Zr2TaTiSi8 (space group Cm) / PBE / theoretical band gap: 0.0 eV
MnNiF4 (space group Cmmm) / HSE06 / theoretical gap between filled and empty levels: 4.194 eV / largest spin moment on one atom: 4.201 μB
InGaNAs (space group R3m) / PET-MAD-S 1.6 (machine-learned potential) / energy of formation: 0.1 eV per atom
CuAu7 (space group Fm-3m) / EAM (force field) / shear modulus (Hill average): 32.48 GPa / Young's modulus (Hill average): 91.46 GPa / elastic constant C11: 188.5 GPa / elastic constant C12: 153.9 GPa / elastic constant C44: 49.48 GPa / Poisson's ratio (Hill average): 0.408
AlInSb2 (space group P-4m2) / r2SCAN / density: 4.965 g/cm³ / mean distance to the nearest neighbour: 2.726 Å / mean distance from In to its 4 nearest neighbours: 2.818 Å / mean distance from Al to its 4 nearest neighbours: 2.695 Å
GeTe (space group Pnma) / PBE / lattice constant a: 12.11 Å / lattice constant b: 4.230 Å / lattice constant c: 4.300 Å / density: 6.036 g/cm³ / mean distance to the nearest neighbour: 2.881 Å / shortest distance between two atoms: 2.881 Å [measured: GeTe (rhombohedral, R3m): density 6.19 g/cm³]
GeBi2Te4 (space group R-3m), neutral Te-site vacancy (V_{Te}) (3-fold site), 28-atom cell / HSE06@PBE / theoretical widest gap near the Fermi level: 0.648 eV / theoretical gap between filled and empty levels: 0.648 eV [measured: undoped GeBi2Te4 (R-3m): band gap 0.18 eV]
BiSbBr6 (space group C2) / PBE (remark: doubtful: it includes the strain energy of another functional's geometry) / energy of mixing from BiBr3 and SbBr3 in the C2/m structure: 0.314 meV/atom